DFT results

Crystal	Symmetry	Case	Theory	Remark	Result
surface decomposition of SiH₃I* to SiH₃* + I* on the Si termination of CoSi₂(111)	-	-	harmonic transition-state theory on rev-vdW-DF2	this method missed its lab check on barriers	log10 of the forward rate coefficient in s⁻¹ at 200 °C 6.7; log10 of the forward rate coefficient in s⁻¹ at 300 °C 7.6; log10 of the forward rate coefficient in s⁻¹ at 400 °C 8.2; log10 of the reverse rate constant in s⁻¹ at 300 °C, per site at unit coverages -2.7; log10 of the reactive uptake coefficient per gas-surface collision at T = 300 °C -4.9
Na single atom on defective free-standing 1H-MoS₂ monolayer with a seven-atom vacancy (1 Mo + its 6 S neighbours)	-	-	r2SCAN+rVV10	this method missed its lab check; the empty opening is metastable	E_sheet + E_free atom − E_sheet+atom at the most stable site 3.17 eV; transition-state energy for penetration relative to the free atom -2.66 eV; E_f at the lowest-energy site (μ_Na = bulk Na) -2.04 eV; energy relative to bulk Na at the transition state for passing through -1.53 eV; relative energy of the deepest site (zero: adatom on pristine sheet) -1.68 eV; energy change from an adatom on the pristine sheet to the transition state for crossing the sheet -1.17 eV
PtAl2	Fm-3m	interstitial C, most stable site, C next to 1 Pt and 4 Al, host Pt displaced off the lattice sites, C taken from diamond	PBEsol on rescaled r2SCAN geometries	not checked against measurements; a lower, broken-up form of the interstitial isn't counted	heat of solution without zero-point correction 2.88 eV
Cu2O(100) with 5.6 bridging OH per nm² (a model of copper's native oxide), carrying the product of O-H* + Ru(PhEt)(Et-chd) → O-Ru(PhEt)(Et-chd·H)*	-	H2 adsorbed, simulation cell cross-section 1.43 nm²	transition-state theory on rev-vdW-DF2//r2SCAN+rVV10	not checked against measurements	kB T² d ln k_des/dT for molecular desorption at 250 °C 0.00 eV; log10 k_des (k_des in s⁻¹) for desorption of the intact molecule at 150 °C 12.3; log10 k_des (k_des in s⁻¹) for desorption of the intact molecule at 250 °C 12.3; log10 k_des (k_des in s⁻¹) for desorption of the intact molecule at 350 °C 12.3; log10 k_des (k_des in s⁻¹) for desorption of the intact molecule at 450 °C 12.3
elementary step SiFI₂* → SiFI* + I* on the Ni-terminated (100) surface of δ-Ni₂Si (axes b < a < c)	-	-	r2SCAN+rVV10//rev-vdW-DF2	the same calculation in rev-vdW-DF2 missed its lab check; no saddle, as the path falls straight to the products	Ea along the proposed path (from the adsorbed reactant) 0.09 eV
amorphous In-Ga oxide (In:Ga = 2:1)	-	O atom (bonded to 3 In; 2.98 Å from the defect) at interstitial H (charge -1; as H on metal; nearest metals Ga at 1.8 Å, In at 1.8 Å, In at 2.9 Å, Ga at 3.0 Å and Ga at 3.3 Å)	r2SCAN	such values missed their lab check; a learned potential made the glass; usually not the lowest form at this charge; the sign means little, as η is near 1	C_Q (e²qQ/h) of ¹⁷O -2.69 MHz; quadrupole asymmetry parameter η 0.92
α-quartz SiO2(0001) with 9.7 geminal silanols per nm²	-	etch step (*O)2Si(OH)2 + FNO(g) → (*O)2SiF(OH) + OH(NO)(g) (FNO replacing OH), 1.44 nm² cell	ωB97M-V//r2SCAN+rVV10	r2SCAN+rVV10 missed its lab check on barriers; a lower path may exist	activation barrier relative to the adsorbed state 0.71 eV; TS energy relative to separated reactants 0.43 eV; reverse barrier height referenced to the adsorbed products 1.01 eV; overall activation barrier including product desorption (maximum energy increase from any state to a subsequent one) 0.71 eV
a shorted capacitor of polar (Pca21) HfO2 (001) between Ti-ended TiN(111) electrodes	-	6 cation planes thick, rock-salt TiN strained to fit the film, abrupt single-domain model, polarization counted from cubic fluorite, at the interface that the polarization points away from	r2SCAN+rVV10	not checked against measurements	distance between the film's outermost cation plane and the first electrode plane 2.77 Å; out-of-plane buckling of the electrode's atomic layer adjacent to the film 0.15 Å; areal charge density σ of the nearer electrode half from Bader analysis 6.32 e/nm²; mean O Bader charge (outermost O sites of the film) -1.40 e; max. height of film O above the film's terminating cation layer 1.67 Å
cyclo[CH(SiCl)CHCHCHCH](ads) on NiSi(111), Ni/Si-terminated	-	-	rev-vdW-DF2	-	length of the longest C-C bond within the adsorbed species 1.55 Å
Zr4Al3	P6/mmm	Zr on Al's site	RPBE + dilute-defect thermodynamics	not checked against measurements	effective formation energy at 300 °C in the stoichiometric crystal 1.42 eV; apparent defect formation energy at 300 °C, 0.2 at.% excess Al 2.84 eV; apparent defect formation energy at 300 °C, 0.2 at.% excess Zr 0.00 eV
substitutional nitrogen impurity (N_O) in amorphous In-Ga-Zn-O of composition In:Ga:Zn = 2:1:2	-	fourfold O site in the pristine host with Zn at 2.01 Å and In at 2.08, 2.19 and 2.24 Å, EF = EC, ½N₂ and ½O₂ as references	HSE06	a learned potential made the glass; not checked against measurements, and a related check on crystals missed; a single hole may be bound too weakly; one site in one model	energy of formation for charge state 0 4.81 eV
amorphous In-Ga-Zn-O (In:Ga:Zn = 1:3:6)	-	O atom (bonded to 4 Zn; 3.51 Å from the defect) at an O vacancy holding one H (charge +1; as H on metal; the missing O was bonded to 2 Ga and 2 Zn; nearest metals Ga at 1.8 Å, Ga at 2.3 Å, Zn at 2.3 Å, Zn at 2.5 Å and Zn at 3.2 Å)	r2SCAN	such values missed their lab check; a learned potential made the glass	C_Q (e²qQ/h) of ¹⁷O -1.99 MHz; quadrupole asymmetry parameter η 0.29
beta-Si₃N₄ (0001) with 6.0 OH and 6.0 NH groups per nm²	-	reaction O-H* + RuCp2 → O-Ru(C5H5)* + CpH (RuCp2 = bis(cyclopentadienyl)ruthenium), in-plane cell area 1.50 nm², pressure of the gas 10 Pa	transition-state theory on r2SCAN+rVV10	not checked against measurements; the slab has a lower form	Ea,des of the gaseous product at 250 °C (Arrhenius) 1.51 eV; log10 of the prefactor of desorption of the gaseous product in s⁻¹ at 250 °C 19.0; base-10 logarithm of the product desorption rate constant in s⁻¹ at 250 °C 4.4
Pd2 Si3 Y3	No. 63	r2SCAN-optimized geometry with lattice parameters a < b < c	r2SCAN+SOC + Boltzmann transport with a constant mean free path	the same calculation in r2SCAN missed its lab check; so anisotropic that a polycrystal's value can lie far from the mean	apparent carrier conc. n_Hall at 295 K (from magnitude of avg. RH) 1.61 ×10²² cm⁻³; Hall mobility per nanometre of carrier mean free path (T = 295 K) 1.18 cm²/(V s)
polar orthorhombic (Pca21) Hf₀.₅Zr₀.₅O₂ with Ca on 3.12% of the cation sites and compensating vacancies on 1.56% of the O sites	-	film orientation (111), biaxial strain 0%, one Zr₁₆Hf₁₅CaO₆₃ SQS, switching path: uniform, polar ↔ spacer layer swap	r2SCAN+rVV10	not checked against measurements	polarization reversal barrier 54.9 meV per formula unit; energy of the polarization-reversed state with respect to the starting state, for a fixed dopant arrangement 17.3 meV per formula unit; Psp (half the switching charge along c) 49.6 μC/cm2; out-of-plane component of the spontaneous polarization (Ps) 28.9 μC/cm2
O vacancy in a-InGaZnO₄	-	-	r2SCAN	a learned potential made the glass; not checked against measurements	σEm,LR over samples, from the deepest site, q = +2 0.13 eV
unsupported (110) slab of rutile TiO₂ (space group P42/mnm) containing 4 cation layers	-	2×1 cell, with 1 × (O replaced by 2 F) on each face per 38 Å² cell	one-shot HSE06 on r2SCAN+rVV10 orbitals and geometries	not checked against measurements	specific surface energy (mean of both faces, relative to the crystal and free HF and H2O at 0 K) -0.1 J m-2; total-energy change per oxygen atom of the bare film replaced by 2 F, with uptake of HF and release of H₂O (exothermic if negative) -1.322 eV; IE shift vs. bare film (from bulk Ev, avg. of both faces) 0.60 eV
gas-phase dissociative electron attachment e⁻ + TaO(OMe)2 → Ta(OMe)2⁻ + O	-	-	B2GP-PLYP-D3(BJ)//ωB97X-D3(BJ)	not checked against measurements; a ground state's spin is unsure; spin-contaminated	reaction threshold energy from thermochemistry at 0 K 7.57 eV
SrTiO₃ perovskite	-	(110) film clamped to the lattice of CaRuO3, space group Imm2, pseudocubic axes a ≤ b	r2SCAN+rVV10	not checked against measurements; functionals disagree on whether it's polar; the cell is polar, so this may be a frozen ferroelectric's response; omits the quantum motion that keeps real SrTiO3 non-polar	ionic polarisation using formal charges 3.2 μC/cm2
interstitial C at the Σ3 (112)[1-10] symmetric tilt grain boundary in L12 Al3Sc	-	number of solute atoms per unit GB area = 0.61 nm⁻²	PBEsol + Landauer transport	the same calculation in r2SCAN missed its lab check on pure metals' clean boundaries; may not be converged	solute-induced increase in specific grain boundary resistance 0.090 fΩ m²; areal resistance 1.83 fΩ m²; average reflection probability R 50.8 %; conductance per area from the Landauer formula 0.2779 ×10¹⁵ S/m²
gaseous OsOF2⁻	-	doublet, anion of: difluorooxoosmium	ωB97M-V//ωB97X-D3(BJ)	-	quartet–doublet electronic energy gap (EQ − ED) 0.35 eV
Si(110) with one H bonded to every outermost Si atom	-	etch step (*Si)(*SiH)2SiCl + Cl(g) → (*SiH)2SiCl2 + *Si• (Cl• breaking the Si-Si back bond), 1.25 nm^2 surface supercell	RPBE//r2SCAN+rVV10	not checked against measurements; without the halogen atom's spin-orbit coupling	reaction energy relative to the separated reactants -1.37 eV
the gas-phase dissociative ionization e⁻ + Si(OMe)3(OiPr) → Si(OMe)3 + OiPr⁺ (rearranged) + 2 e⁻	-	-	PBE0-D3(BJ)//ωB97X-D3(BJ)	not checked against measurements	reaction threshold energy from thermochemistry at 0 K 10.77 eV
the gas-phase reaction InMe2(hmds) → InMe2 + hmds	-	hmds: bis(trimethylsilyl)amido	PBE0-D3(BJ)	-	In-N bond distance to the departing ligand in the reactant complex 2.087 Å; overall Wiberg-Mayer bond order between the leaving ligand and the rest of the complex 0.73; relaxed force constant (1/compliance constant) of the scissile bond 211 N/m; net Bader charge on the leaving group in the reactant -0.62 e; electronic dissociation energy to unrelaxed fragments 361 kJ/mol